Simulation summary

| formula | system | theory | remark | shift in the O K-edge absorption threshold with respect to the same atom without the defect [eV] | O K-edge absorption centroid shift relative to the same atom without the defect [eV] |
|---|---|---|---|---|---|
| amorphous InGaZnO4 of low density (4.75 g/cm³) | O atom (of a hydroxyl; neighbours Zn at 1.96 Å (which has 4 O), Zn at 2.02 Å (4 O), In at 2.52 Å (5 O); H at 0.963 Å; 0.96 Å from the defect) at interstitial H (charge +1; as a hydroxyl; nearest metals Zn at 2.6 Å, Zn at 2.6 Å and In at 3.1 Å) | r2SCAN with half a core hole | such values missed their lab check; a learned potential made the glass | 3.21 | 1.31 |